Simulation summary

SiI2 adsorbed on the Si-terminated (10-11) surface of hexagonal MoSi2 was studied in r2SCAN+rVV10//rev-vdW-DF2 (remark: the same calculation in rev-vdW-DF2 missed its lab check on binding energies; the surface itself rearranges), where its harmonic free energy of adsorption at 10 Pa (200 °C) equals -1.64 eV, its harmonic free energy of adsorption at 10 Pa (300 °C) equals -1.36 eV and its harmonic free energy of adsorption at 10 Pa (400 °C) equals -1.09 eV.
thorium at the coincidence-lattice interface of iridium (111) with the titanium-terminated (111) face of TiN (one solute atom per 1.02 nm², matched at 16:13 surface cells, rotated by 13.9°, TiN strained by 0.8% and 0.8%) was studied in PBEsol (remark: the same calculation in r2SCAN missed its lab check; an idealized interface, with no sites tried inside the TiN; the conductor would break within itself first), where its Rice-Wang change in the work of separation per solute atom (negative if embrittling) (solute on the TiN fracture surface) equals 0.46 eV.
gaseous Me2SO (name: dimethyl sulfoxide) was studied in CCSD(T)//ωB97X-D3(BJ), where its vertical ionization energy equals 9.12 eV and its adiabatic ionization energy equals 8.83 eV.
Within PBEsol, a single Al adatom at a B-type step on Al(111) with In in every other edge site (remark: the same calculation in r2SCAN+rVV10 missed its lab check on barriers; the adatom is metastable, as it's lower once it enters or rearranges the surface; the added element's arrangement is assumed) is found to have a hopping barrier on the upper terrace of 0.071 eV, a hopping barrier along the step's foot of 0.277 eV, a barrier for descending the step by a hop, from its upper edge of 0.533 eV, a Ehrlich-Schwoebel barrier by a hop (descent saddle less terrace saddle) of 0.462 eV, a barrier for descending the step by exchange, from its upper edge of 0.104 eV and a Ehrlich-Schwoebel barrier by exchange (descent saddle less terrace saddle) of 0.032 eV.
Ga7Cs (space group R-3m) (r2SCAN structure) was studied in LAK + Boltzmann transport with a constant relaxation time (remark: the same calculation in r2SCAN missed its lab check on Hall coefficients for a constant mean free path; a component's sign depends on the scattering that is assumed; so anisotropic that a polycrystal's value can lie far from the mean), where its ordinary weak-field Hall coefficient at 295 K (negative if electron-like) (field along a) equals -47.5 ×10⁻¹⁰ m³/C, its ordinary weak-field Hall coefficient at 295 K (negative if electron-like) (field along c) equals 32.0 ×10⁻¹⁰ m³/C and its ordinary weak-field Hall coefficient at 295 K (negative if electron-like) (averaged over directions) equals -21.0 ×10⁻¹⁰ m³/C.
gaseous ZrCl(NH2)⁻ (doublet, anion of: amidochlorozirconium) was studied in ωB97X-D3(BJ), where its Zr-Cl distance equals 2.445 Å, its Zr-N distance equals 2.056 Å and its Cl-Zr-N angle equals 150 degrees.
the Ru(CO)3(N2) + CO dissociation channel of the isolated Ru(CO)4(N2) molecule was studied in r2SCAN-D4//ωB97X-D3(BJ) (remark: not checked against measurements), where its bond dissociation energy at 0 K equals 1.32 eV.
Within transition-state theory on r2SCAN+rVV10, RuO4 adsorbed on Si(100)-(2×1), with one H on each dimer atom (1.18 nm² cell, gas at 10 Pa) (remark: not checked against measurements; a lower, reacted state exists; an electron probably moves on adsorption) is found to have a log10 of the equilibrium fractional coverage by the intact molecule, ignoring reactions (250 °C) of -8.5.
Within r2SCAN+rVV10, the reaction aniline → NHPh* + H* (by N-H scission) on bare (0001) face of ruthenium (1.01 nm² cell) (remark: this method missed its lab check on barriers) is found to have an activation barrier (from the adsorbed state) of 0.95 eV and a transition-state energy (relative to the separated reactants) of -2.53 eV.
Within transition-state theory on optB88-vdW//r2SCAN+rVV10, tetrakis(dimethylamido)hafnium adsorbed on a full inhibitor layer of 2,2,6,6-tetramethyl-3,5-heptanedione (enol) (bound by Hthd → C11H19O2* + ½ H2; 1.3 per nm²), less one molecule per cell, on bare W(110) (1.48 nm² cell, gas at 10 Pa) (remark: not checked against measurements; with estimated vibrations) is found to have a log10 of the equilibrium fractional coverage by the intact molecule, ignoring reactions (250 °C) of 0.0.
Within B3LYP-D4/C-PCM, the second transition state for Si–N bond cleavage by aqueous F⁻ in the SiCN cluster model Si(NH2)3-N(CH3)2 (3 further explicit waters, etchant at 1 mol/L, associative path; at this point: H transfer) is found to have a Si-N distance (bond to the leaving group) of 1.936 Å and a magnitude of the imaginary frequency of 969 cm-1.
Ge migration by the interstitial mechanism in zinc-blende InP (space group F-43m) (path: the lowest for long-range travel, charge +2) was studied in r2SCAN (remark: this method missed its lab check), where its migration barrier at a hydrostatic volume change of -1.5% equals 1.315 eV, its migration barrier at a hydrostatic volume change of +1.5% equals 1.272 eV, its migration barrier at -2% biaxial strain in the (001) plane in the most favourable orientation equals 1.304 eV, its migration barrier at +2% biaxial strain in the (001) plane in the most favourable orientation equals 1.253 eV, its migration barrier at -1% strain under uniaxial stress along [110] in the most favourable orientation equals 1.275 eV and its migration barrier at +1% strain under uniaxial stress along [110] in the most favourable orientation equals 1.262 eV.
An I atom (bonded to Ti; one of 4 alike) of gaseous titanium tetraiodide (TiI4) (isolated molecule) was studied in r2SCAN ΔSCF on r2SCAN+rVV10 geometries, where its core-level I 3d5/2 binding energy (from the vacuum level, calibrated to one measured line) equals 626.15 eV, its core-level I 3d5/2 binding-energy shift (relative to I bonded to H in gaseous HI) equals -1.41 eV, its initial-state part of the I 3d5/2 shift (relative to I bonded to H in gaseous HI) equals 0.05 eV and its final-state (screening) part of the I 3d5/2 shift (relative to I bonded to H in gaseous HI) equals -1.46 eV.
Within HSE06, an O atom (bonded to 1 Si at 1.71 Å and 2 Hf at 2.11 to 2.14 Å; 2.1 Å from the defect's centre; at the interface) at an O vacancy (charge -2; 0.2 Å into the monoclinic HfO2 from the interface) in a stack of amorphous SiO2 with a monoclinic HfO2(001) overlayer (remark: one small model of the interface) is found to have an intrinsic-atomic-orbital (IAO) charge of O (ground state) of -0.82 e.
Within a collision-limit estimate on ωB97M-V//PBE0-D3(BJ), the gas-phase reaction YCp2(NMe2) → YCp2 + NMe2 (remark: not checked against measurements) is found to have a log10 of an upper bound on the high-pressure rate constant in s⁻¹ (200 °C) of -19.3, a log10 of an upper bound on the high-pressure rate constant in s⁻¹ (300 °C) of -12.4 and a log10 of an upper bound on the high-pressure rate constant in s⁻¹ (400 °C) of -7.6.
Within PBEsol, Pca2_1 ZrO2:(Al,Ce) with 6.25% Al and 3.12% Ce on the cation sublattice and 1.56% charge-compensating V_O on the O sublattice (stress-free, one quasi-random Zr29Al2CeO63 cell, single domain, axis 1 the long one and 3 along the polarization as counted from fluorite) (remark: not checked against measurements) is found to have a piezoelectric constant d33 of -3.3 pm/V, a piezoelectric constant d31 of -1.4 pm/V, a piezoelectric constant d32 of -3.1 pm/V, a piezoelectric constant d15 of -2.3 pm/V, a piezoelectric constant d24 of 11.8 pm/V and a piezoelectric constant d33,f of a clamped film (along c) of -4.74 pm/V.